* CdAs [F-43m]: PET-MAD-S 1.6 (machine-learned potential) mean atomic volume 27.6 Å^3/atom
* Cu2AsBr [R3m]: MACE-MPA-0 (machine-learned potential) (remark: doubtful: it relaxed to a cell whose proportions differ from the given one's by over 8%) elastic modulus C11 40.30 GPa, elastic modulus C12 26.78 GPa, elastic modulus C13 30.53 GPa, elastic modulus C33 75.59 GPa, elastic modulus C44 7.04 GPa